Calculations on BGaN2 [P-62m, hexagonal] (at 0.5 GPa) with rev-vdW-DF2 yield an orientationally averaged effective hole mass (harmonic average) of 1.166 mₑ.
Calculations on K2NbO6Ta [P4/mmm, tetragonal] (+1.8% shear strain between [001] and [100]) with DFT-PBE (remark: doubtful) yield an orientationally averaged effective hole mass (harmonic average) of 1.435 mₑ.
With GLLB-SC, we obtain for rhombohedral barium metatitanate (+2.4% biaxial strain in the (0001) plane, other dimensions held) (remark: doubtful) an orientationally averaged effective hole mass (harmonic average) of 1.666 mₑ.
With DFT (LDA), we obtain for InN2Sc [P4/mmm, tetragonal] (remark: doubtful) an orientationally averaged effective hole mass (harmonic average) of 0.525 mₑ.
Calculations on GeO8Si2Sn [P3, trigonal] (at 6 GPa) with DFT-PBE (remark: doubtful) yield an orientationally averaged effective hole mass (harmonic average) of 1.318 mₑ.
Calculations on rubidium hydroxide (RbOH) [P21/m, monoclinic] (+1.5% biaxial strain in the (010) plane, other dimensions held) with DFT-r2SCAN yield an orientationally averaged effective hole mass (harmonic average) of 2.056 mₑ.
With DFT-PBEsol, we obtain for HfS8Si2Zr [I-4m2, tetragonal] an orientationally averaged effective hole mass (harmonic average) of 0.964 mₑ, a Voigt–Reuss–Hill shear modulus of 43.81 GPa, a polycrystalline Young's modulus (Hill) of 113.3 GPa, an elastic stiffness c11 of 154.5 GPa and an elastic stiffness c12 of 31.20 GPa.
With DFT-PBEsol, we obtain for Ba3HfSn2O9 [P4/mmm] (at 3 GPa) an orientationally averaged effective hole mass (harmonic average) of 1.504 mₑ.
With rev-vdW-DF2, we obtain for Hf4SSe7 [Cm, monoclinic] (+2.4% biaxial strain in the (100) plane, other dimensions held) an orientationally averaged effective hole mass (harmonic average) of 0.473 mₑ.
With DFT-PBE, we obtain for zircon-type calcium chromate(VI) (-0.75% biaxial strain in the (001) plane) an orientationally averaged effective hole mass (harmonic average) of 4.774 mₑ, an E_strain of 0.816 meV/atom and a ⟨σ∥⟩ (tension positive) of -0.949 GPa.
Calculations on dilithium peroxide (LiO) [P-62m, hexagonal] with DFT-r2SCAN yield an orientationally averaged effective hole mass (harmonic average) of 1.463 mₑ.
Calculations on dimagnesium titanate (Mg2TiO4) [Fd-3m, cubic] (on the lattice of Mg2SiO4) with DFT-PBE yield an orientationally averaged effective hole mass (harmonic average) of 1.911 mₑ.
Calculations on Al2GaInN4 [P3m1, trigonal] with BLYP yield an orientationally averaged effective hole mass (harmonic average) of 0.703 mₑ.
With DFT-PBEsol, we obtain for ZnSiN2 [R-3m] an orientationally averaged effective hole mass (harmonic average) of 0.666 mₑ, a Voigt–Reuss–Hill shear modulus of 126.8 GPa, a polycrystalline Young's modulus (Hill) of 325.5 GPa, an elastic stiffness c11 of 544.1 GPa and an elastic stiffness c12 of 132.0 GPa.
With TPSS, we obtain for GeO8TiZr2 [Cm, monoclinic] (+1% biaxial strain in the (100) plane) (remark: doubtful) an orientationally averaged effective hole mass (harmonic average) of 7.838 mₑ.
Calculations on Ga8Te2Se3S3 [P3m1] with r2SCAN+rVV10 yield an orientationally averaged effective hole mass (harmonic average) of 0.275 mₑ.
With GFN1-xTB (tight binding), we obtain for N11Si6Y3 [P4bm, tetragonal] (at 4.5 GPa) (remark: doubtful) an orientationally averaged effective hole mass (harmonic average) of 3.450 mₑ.
Calculations on Br5ClSb2 [Amm2, orthorhombic] with PBE+D3(BJ) yield an orientationally averaged effective hole mass (harmonic average) of 1.370 mₑ.
With DFT-PBEsol, we obtain for Ga3InP4 [R3m, rhombohedral] an orientationally averaged effective hole mass (harmonic average) of 0.223 mₑ.
With DFT-PBEsol, we obtain for Hf3Si3N8 [R3] (remark: doubtful) an orientationally averaged effective hole mass (harmonic average) of 1.504 mₑ.
Calculations on a free-standing 2D crystal of indium(II) sulfide (InS) (+0.75% uniaxial strain in its plane, at right angles to a shortest lattice vector) with TPSS (remark: doubtful) yield an orientationally averaged effective hole mass (harmonic average) of 3.594 mₑ.
With DFT-PBEsol, we obtain for ScCu2GaO4 [P-3m1] (remark: doubtful) an orientationally averaged effective hole mass (harmonic average) of 1.041 mₑ.
Calculations on CaF2I2Sr [R-3m, rhombohedral] with PBE+D3 yield an orientationally averaged effective hole mass (harmonic average) of 0.676 mₑ.
With DFT-PBE, we obtain for La4MgOS6 [P63mc, hexagonal] (+2% uniaxial strain along [0001]) an orientationally averaged effective hole mass (harmonic average) of 0.788 mₑ, an E_strain of 2.853 meV/atom and a uniaxial stress (+ tensile, − compressive) of 2.040 GPa.